{"formula": "Al₃ZnCu₄", "sg": "Pmma", "case": "Sn_Al (site 1 of 3), sublattice concentration 1/12", "xc": "r²SCAN+SOC", "remark": "doubtful", "substitution energy [eV]": 1.60}
{"formula": "ScAsTe", "sg": "P4/nmm", "case": "Ge substituting for As, 1 in 8", "xc": "r²SCAN+SOC", "remark": "doubtful", "substitution energy [eV]": 0.49}
{"formula": "Sn₂Pd₃S₂", "sg": "I2₁3", "case": "N_S, sublattice concentration 1/8", "xc": "PBEsol", "substitution energy [eV]": 2.17}
{"formula": "Sb4Te3", "sg": "C2/m", "case": "As substituting for Sb (site 4 of 4), 1 in 24", "xc": "rev-vdW-DF2", "remark": "doubtful: it includes the strain energy of another functional's geometry", "substitution energy [eV]": 0.37}